BaRu(BO3)2 in R-3, no. 148
functional: DFT (r2SCAN)
mean spins with what they induce (Ru): 2 μB

Ti4SnC2S in P-6m2
functional: DFT (r2SCAN)
bulk modulus: 160 GPa